Simulation summary

We ran PET-OMAD-S (machine-learned potential) on TiO2(B) (C2/m) (+2% uniaxial strain along [010], other dimensions held) and found that its strain energy is 4.351 meV per atom and its uniaxial stress (+ tensile, − compressive) is 5.775 GPa. We ran MACE-MPA-0 (machine-learned potential) on cubic BaSrHf2O6 (Fm-3m, no. 225) (+1.6% biaxial strain in the (110) plane, other dimensions held) and found that its strain energy is 8.641 meV per atom and its mean in-plane stress (negative in compression) is 5.713 GPa. When spinel CdCr2S4 (Fd-3m, no. 227) (+1% biaxial strain in the (001) plane, other dimensions held) is calculated with PET-OMat-S (machine-learned potential), the strain energy is 1.976 meV per atom and the mean in-plane stress (negative in compression) is 1.598 GPa. We ran PET-MAD-S 1.6 (machine-learned potential) on Nb6BiSb (Pm-3) (+4.5% shear strain between [001] and [110]) and found that its strain energy is 8.422 meV per atom and its shear stress component is 3.198 GPa. We ran PBEsol on tetragonal ordered Sc0.5Ga0.5N (P4/mmm, no. 123) (+1% biaxial strain in the (100) plane) and found that its strain energy is 2.732 meV per atom and its mean in-plane stress (negative in compression) is 4.531 GPa. We ran MEAM (force field) on tetragonal MnFeCo3Ni3 (P4mm, no. 99) (+4.5% uniaxial strain along [001], other dimensions held) and found that its strain energy is 17.92 meV per atom and its uniaxial stress (+ tensile, − compressive) is 10.93 GPa. We ran PBEsol on monoclinic Mg2SnGeO6 (Cm, no. 8) (-1% biaxial strain in the (100) plane) and found that its strain energy is 1.638 meV per atom and its mean in-plane stress (negative in compression) is -2.015 GPa. We ran PBE on orthorhombic In4TeSe2S (Fmm2, no. 42) (-1% biaxial strain in the (001) plane) and found that its strain energy is 0.982 meV per atom and its mean in-plane stress (negative in compression) is -0.532 GPa. We ran GFN1-xTB (tight binding) on trigonal ordered Ge0.875Sn0.125 (P3m1, no. 156) (+1% biaxial strain in the (0001) plane) and found that its strain energy is 1.465 meV per atom and its mean in-plane stress (negative in compression) is 0.893 GPa. We ran SevenNet-l3i5 (machine-learned potential) on hexagonal ordered Ta0.4Nb0.6N (P-6m2, no. 187) (+1.2% biaxial strain in the (0001) plane) and found that its strain energy is 7.148 meV per atom and its mean in-plane stress (negative in compression) is 8.427 GPa. We ran r2SCAN+D3(BJ) on beta-GeBr4 (+4.5% biaxial strain in the (001) plane, other dimensions held) and found that its strain energy is 5.117 meV per atom and its mean in-plane stress (negative in compression) is 0.505 GPa. We ran r²SCAN on a freestanding sheet of C (+1% uniaxial strain in its plane, at right angles to a shortest lattice vector) and found that its strain energy is 2.864 meV per atom and its uniaxial stress as force per unit width (positive for tension) is 3.525 N/m.